Calculated properties

TiLi₂N₂ [P-3m1], (11-20) slab, 7.6 Å thick film; rev-vdW-DF2; ionization energy: 4.0 eV
RuNiLa₂O₆ [P2₁/c], (010) slab, 5.6 Å thick film; HISS (remark: doubtful: the run may have ended in a false, metastable or unconverged electronic or spin state); ionization energy: 6.2 eV